First-principles data

* cubic GaP [F$\bar{4}$3m], In substituting for Ga at the Ga core of a 30° Shockley partial, Burgers vector 1/6⟨112⟩, line along ⟨110⟩, glide plane (111), core structure: glide set, with its core atoms paired along the line, one defect per 15.4 Å of line: DFT-r2SCAN distance from In to its nearest atom (at the core, charge 0) 2.52 Å, Löwdin charge of In (at the core, charge 0) 0.34 e, distance of its best site from the core's centre (charge 0) 3.1 Å, excess Voronoi volume of its best site in the clean core (charge 0) 5.1 %
* InP [F-43m], In on P's site at the In core of the 30° Shockley partial, Burgers vector 1/6⟨112⟩, line along ⟨110⟩, glide plane (111), core structure: glide set, with its core atoms paired along the line, one defect per 16.7 Å of line: DFT-r2SCAN distance from In to its nearest atom (in the bulk, charge 0) 2.74 Å, Löwdin charge of In (in the bulk, charge 0) -0.16 e, Hirshfeld moment of In (in the bulk, charge 0) 0.51 μB, relaxation volume (in the bulk, charge 0) 18.3 Å³